First-principles data

compound	space group	theory	result
La3SbN	No. 194	r2SCAN+rVV10	mean ε2 over 800–2500 nm (interband only, no Drude term) 27
Mn3In2F8	No. 12	r2SCAN+U+rVV10 shifted to the HSE06 gap	refractive index at 589 nm nearly normal to the bc plane 1.69; refractive index at 589 nm at 7° to the c axis 1.79; refractive index for 589 nm light polarised parallel to the b-axis 1.82
CrTa2F12	P-1	r2SCAN+U+rVV10	EFG V_zz (Cr) -7.70 ×10²¹ V/m²; η_Q(Cr) 0.07; absolute value of eQV_zz/h at the chromium nucleus 27.9 MHz; highest-frequency Cr NQR line 14.0 MHz; EFG V_zz (Ta) -11.9 ×10²¹ V/m²; η_Q(Ta) 0.41
BiTaTe2	P1	DFT-HSE06	calculated band gap including spin-orbit coupling 0.00 eV
CoPd2Al2	No. 65	DFT-r2SCAN	density of states at the Fermi level 0.26 per eV per atom
In3Se	No. 166	r2SCAN+rVV10	density of states at the Fermi level 0.35 per eV per atom
Sr4Bi2S	No. 64	r2SCAN+rVV10	energy separation between the two highest valence bands 0.04 eV
Zn4(P2S6)3	No. 12	r2SCAN+rVV10	elastic constant C44 1.8 GPa; elastic constant C55 8.9 GPa; elastic constant C66 15.2 GPa; elastic constant C15 1.6 GPa; elastic constant C25 0.6 GPa; elastic constant C35 -1.8 GPa
Cu2ZrTeSe2	No. 12	DFT-r2SCAN	elastic constant C46 1.3 GPa
SrRh(PO4)2	C2/m	DFT-r2SCAN	first-neighbor distance r(P–O) 1.51 Å; first-neighbor distance r(Rh–O) 1.92 Å; first-neighbor distance r(Sr–O) 2.58 Å
CuInAl4S8	No. 160	DFT-r2SCAN	ratio of bulk to shear moduli (K/G) 2.07; speed of longitudinal sound waves 6.59 km s⁻¹; speed of sound (transverse waves) 3.57 km s⁻¹; mean sound velocity v_m 3.99 km s⁻¹; T_Debye 449 K; κ_min 1.1 W/(m·K)
C13H17NO2Se	P-1	r2SCAN+rVV10	first-neighbor distance r(H–N) 1.02 Å; first-neighbor distance r(C–H) 1.08 Å; first-neighbor distance r(C–O) 1.22 Å; first-neighbor distance r(C–N) 1.33 Å; distance between nearest carbon atoms 1.39 Å; first-neighbor distance r(C–Se) 1.83 Å
Tl2AgZnBr5	No. 36	r2SCAN+rVV10	avg. Bader charge (Tl) 0.68 e; avg. Bader charge (Ag) 0.50 e; avg. Bader charge (Zn) 1.03 e; avg. Bader charge (Br) -0.58 e
RaPtCl5	No. 15	r2SCAN+rVV10	separation of the two highest valence bands in the VBM spin channel 0.00 eV
K3MnN3	C2/m	r2SCAN + SOC	hole-band spin splitting 0.00 meV; k-linear spin-splitting coefficient of the valence band 0.00 eV Å; energy separation of the spin-split conduction bands 0.00 meV; SOC-induced spin-splitting parameter α (conduction band) 0.00 eV Å
scheelite HfGeO4	-	DFT-r2SCAN	energy separation between the two highest valence bands 0.00 eV